Calculated properties

WC gives Ba1 Fe2 La1 O6 (space group Fm-3m) (uniaxially strained by -1% along [111]) a density of states within about 0.2 eV of the Fermi level of 0.315 states/eV per atom, a spin polarisation near the Fermi level of -42.21 % and a largest spin moment on one atom of 2.873 μB. DFT (PBE) gives Al1 Cd1 In1 O4 (space group R3m) (pressurized to 6 GPa) a volume of 12 Å³ per atom. DFT (PBEsol) predicts that Cd2 Hg1 S2 Se1 (space group Imm2) has a formation energy of -0.5 eV per atom. PBE+U gives F12 K2 Mn1 Ni3 (space group R-3m) a largest spin moment on one atom of 3.080 μB. DFT (PBE) predicts that Co5 Fe1 Mn1 Pt1 (space group Pmmm) (uniaxially strained by +1% along [010]) has a lattice constant a of 3.591 Å, a lattice constant b of 5.176 Å, a lattice constant c of 5.158 Å, a density of 10.40 g/cm³, a mean distance to the nearest neighbour of 2.493 Å and a shortest distance from Pt to its first shell of neighbours of 2.579 Å. MEAM (force field) predicts that Al1 Ti1 (space group P4/nmm) (uniaxial strain ∥ [100]: -1.5%, transverse dimensions constant) has a lowest optical phonon at the zone centre (negative if imaginary) of 94.00 cm⁻¹. DFT (r2SCAN) gives Pt2CuAl5 (space group Pm) (+1.5% biaxial strain in the (010) plane) a volume of 15 Å³ per atom. DFT (PBEsol) gives Ge2 Si1 (space group C2/m) ((001) plane strained biaxially by -0.5%) (remark: without LO-TO splitting) a highest zone-center phonon frequency of 467 cm⁻¹. WC gives Cd2SeTe (space group R3m) a volume of 31 Å³ per atom. PET-OMat-S (machine-learned potential) gives Al3 As2 P1 (space group Cmc2_1) (uniaxially strained by +1.5% along [010]) an energy relative to the unstrained cell of 1.713 meV/atom and a uniaxial stress, positive in tension of 1.643 GPa. SCAN predicts that Hf2 O8 Ti1 W1 (space group Cmm2) (remark: doubtful: it includes the strain energy of another functional's geometry) has a formation energy of -3.2 eV per atom. GFN1-xTB (tight binding) gives ordered Sn0.125Si0.875C (space group P3m1) an elastic constant C13 of 81.83 GPa, an elastic constant C33 of 437.5 GPa, an elastic constant C44 of 98.37 GPa, a Poisson's ratio (Hill average) of 0.241, a Vickers hardness (empirical estimate) of 19.01 GPa and a longitudinal speed of sound in a polycrystal of 9.983 km/s. vdW-DF-C09 gives O2 Pb1 Zn1 (space group P4mm) a volume of 16 Å³ per atom. WC gives La1 Rb1 S2 (space group R-3m) ((0001) plane strained biaxially by -1%) (remark: without LO-TO splitting) a highest zone-center phonon frequency of 245 cm⁻¹. DFT (PBE) gives As3 Ga1 In2 (space group Cmc2_1) a calculated band gap of 0.0 eV. rigid-ion Morse (force field) gives Ge1 O6 Si2 (space group C222) (uniaxially strained by +3% along [010]) an energy relative to the unstrained cell of 4.469 meV/atom and a uniaxial stress, positive in tension of 3.293 GPa. MEAM (force field) predicts that MnFe2 (space group C2/m) (remark: doubtful) has a bulk modulus of 160 GPa. DFT (PBE) gives Hf2 Nb1 O8 Zr1 (space group Pmm2) ((001) plane strained biaxially by -2%) (remark: doubtful: the average over energy may be far from the value at the Fermi level itself, and can even change the other way) a density of states within about 0.4 eV of the Fermi level of 0.269 states/eV per atom. DFT (r2SCAN) predicts that C2 Rh6 Sc1 Te2 (space group Pm) has a calculated band gap of 0.0 eV. DFT (PBEsol) gives 4H-Cu (space group P63/mmc) a lattice constant a of 2.526 Å, a lattice constant c of 8.223 Å, a density of 9.290 g/cm³ and a mean distance to the nearest neighbour of 2.520 Å. Experimentally, Cu (fcc, Fm-3m) has a density of 8.94 g/cm³. mBJ predicts that ordered In0.25Ga0.5Al0.25Sb (space group Pm) has a hole mass (harmonic mean over directions) of 0.087 m_e. revPBE+D3(BJ) gives InGaO3 (space group R-3) (-1.2% biaxial strain in the (0001) plane) a calculated smallest direct gap of 2.097 eV. Measurements on unstrained InGaO3 (β-Ga2O3 type, C2/m) find a band gap of 3.3 eV (approximate). DFT (r2SCAN) predicts that a sheet of Cr4S3OBr4 (+2% biaxial strain in its plane) (remark: doubtful) has an electron affinity of 5.5 eV. DFT (PBEsol) gives NaCuS (space group P4/nmm) (+2% biaxial strain in the (001) plane) (remark: without LO-TO splitting) a highest zone-center phonon frequency of 266 cm⁻¹.